DFT results

Task: estimate the DFT (PBE) result for trigonal Ti$_{7}$Cr$_{2}$Ni$_{9}$ (No. 147).
Answer: cell length a 7.189 Å and lattice constant c 5.276 Å

Q: What does DFT (PBEsol) give for orthorhombic SrZrSi$_{2}$ (No. 38) (+0.5% biaxial strain in the (001) plane)?
A: The cell length a is 3.789 Å, the b-axis length is 4.066 Å, the lattice constant c is 11.40 Å, the crystallographic density D$_{x}$ is 4.446 g/cm³, the mean distance to the closest neighbouring atom is 2.668 Å and the minimum first-shell coordination distance d$_{min}$ of Zr is 2.812 Å.

Measurements on unstrained Cu2O (cubic, Pn-3m) find a = 4.27 Å (300 K). Measurements on unstrained Cu2O (cuprite, Pn-3m) find a density of 5.9 g/cm³.
Task: estimate the DFT (PBEsol) result for cuprite (Cu$_{2}$O) (+1.2% biaxial strain in the (111) plane).
Answer: cell length a 4.251 Å, crystallographic density D$_{x}$ 6.193 g/cm³, mean distance to the closest neighbouring atom 1.840 Å, minimum first-shell coordination distance d$_{min}$ of O 1.839 Å, distance from O to its farthest first-shell neighbor 1.842 Å and out-of-plane strain normal to (111) -2.309 %

Q: What does DFT (PBEsol) give for trigonal InGaSb$_{2}$ (No. 156)?
A: The cell length a is 4.454 Å, the lattice constant c is 7.351 Å, the crystallographic density D$_{x}$ is 5.628 g/cm³, the mean distance to the closest neighbouring atom is 2.698 Å, the minimum first-shell coordination distance d$_{min}$ of Ga is 2.658 Å and the distance from Ga to its farthest first-shell neighbor is 2.700 Å.

Task: estimate the DFT (PBEsol) result for GeSiO4 (P21).
Answer: cell length a 4.975 Å, b-axis length 5.012 Å, lattice constant c 7.020 Å, crystallographic density D$_{x}$ 3.125 g/cm³ and conventional unit cell angle β 90.22 degrees

Q: What does DFT (PBEsol) give for monoclinic HfSi$_{2}$N$_{4}$ (No. 9) (at 6 GPa)?
A: The cell length a is 6.131 Å, the b-axis length is 9.495 Å, the lattice constant c is 5.642 Å, the crystallographic density D$_{x}$ is 6.707 g/cm³, the mean distance to the closest neighbouring atom is 1.751 Å and the minimum first-shell coordination distance d$_{min}$ of N is 1.660 Å.

Task: estimate the DFT-LDA result for trigonal InGa$_{5}$P$_{5}$Sb (No. 156).
Answer: cell length a 3.930 Å, lattice constant c 19.51 Å, crystallographic density D$_{x}$ 4.708 g/cm³ and mean distance to the closest neighbouring atom 2.375 Å

Task: estimate the rev-vdW-DF2 result for trigonal PbGeCO (No. 156).
Answer: cell length a 3.329 Å, lattice constant c 6.762 Å, crystallographic density D$_{x}$ 7.875 g/cm³ and mean distance to the closest neighbouring atom 2.064 Å

Q: What does rev-vdW-DF2 give for SnGe3Se3Te (Pm) (-1.5% biaxial strain in the (001) plane)?
A: The cell length a is 4.577 Å, the b-axis length is 3.939 Å, the lattice constant c is 11.24 Å, the crystallographic density D$_{x}$ is 5.742 g/cm³, the mean distance to the closest neighbouring atom is 2.659 Å and the minimum first-shell coordination distance d$_{min}$ of Se is 2.578 Å.

When unstrained BN (wurtzite (B4), P63mc) is measured, a = 2.55, c = 4.215 Å (X-ray powder diffraction). When unstrained BN (wurtzite, P63mc) is measured, the density is 3.487 g/cm³.
Q: What does DFT (PBE) give for w-BN (No. 186) (-1.5% biaxial strain in the (0001) plane)?
A: The cell length a is 2.515 Å, the lattice constant c is 4.230 Å, the crystallographic density D$_{x}$ is 3.557 g/cm³, the mean distance to the closest neighbouring atom is 1.547 Å, the minimum first-shell coordination distance d$_{min}$ of B is 1.547 Å and the distance from B to its farthest first-shell neighbor is 1.582 Å.

Q: What does r2SCAN meta-GGA give for tetragonal Cd$_{3}$SnS$_{2}$Te$_{2}$ (No. 123) (at 1 GPa)?
A: The cell length a is 4.115 Å, the lattice constant c is 11.83 Å, the crystallographic density D$_{x}$ is 6.426 g/cm³, the mean distance to the closest neighbouring atom is 2.845 Å, the minimum first-shell coordination distance d$_{min}$ of Cd is 2.776 Å and the distance from Cd to its farthest first-shell neighbor is 3.141 Å.

Task: estimate the DFT (PBE) result for orthorhombic Tm$_{2}$Y$_{2}$Fe$_{13}$B$_{4}$ (No. 65).
Answer: cell length a 12.19 Å, b-axis length 12.22 Å and lattice constant c 3.953 Å